Computed values

pristine Pt(111), reaction Ru(dmbd)(CO)3 → Ru(CO)3* + dmbd* (Ru(dmbd)(CO)3 = tricarbonyl(2,3-dimethylbutadiene)ruthenium), 1.07 nm² cell by optB88-vdW//r²SCAN+rVV10 (remark: not checked against measurements; its electronic state is in doubt) → reaction energy to the adsorbed products, relative to the separated reactants -1.65 eV
gas-phase ion-pair formation e⁻ + GaHMe2 → GaMe2⁺ + H⁻ + e⁻ by r²SCAN-D4//ωB97X-D3(BJ) (remark: not checked against measurements) → thermochemical onset at 0 K 8.64 eV
copper (Cu) in Fm-3m, cubic, (111) cleavage with Te replacing Cu atoms at the fracture plane, 4.52 Te per nm² or 1 per 4 primitive cells of the plane, neutral cell, cut between atomic planes 2.06 Å apart by RPBE on rescaled r²SCAN geometries (remark: not checked against measurements) → relaxed work of separation W_sep (both surfaces combined) 0.656 J m-2
gas-phase dissociative electron attachment e⁻ + ZnCl(Me-amd) → Zn(Me-amd) + Cl⁻, Me-amd: N,N'-dimethylacetamidinato by B2GP-PLYP-D3(BJ)//ωB97X-D3(BJ) (remark: not checked against measurements) → thermochemical onset at 0 K 1.11 eV